compound, system, method, remark, energy separation of the Γ valley from the lowest conduction band minimum in the undoped crystal [eV], "change in Γ-valley energy upon doping, measured from the conduction band edge [eV]", "EΔ − E_CBM (undoped, valley at k = 0.81 kX) [eV]", doping-induced shift of the conduction band valley at 0.81 of the way from Γ to X relative to the band edge [eV]
heavily doped Ge (Fd-3m) with Bi substituting for 0.463% of the host atoms (2.0×10²⁰ cm⁻³), "periodic charge-neutral doping, pristine r2SCAN lattice constants, SOC not included, using the L-valley conduction band edge", LAK on r2SCAN geometries, not checked against measurements, 0.032, -0.016, 0.301, -0.005
Ge (Fd-3m) with Sb on 1.85% of the Ge sites (8.1×10²⁰ cm⁻³), "periodic array of neutral dopants, at the undoped r2SCAN lattice, no spin-orbit coupling, conduction band edge taken at L", HSE06 on r2SCAN geometries, not checked against measurements, -0.035, 0.019, 0.318, -0.002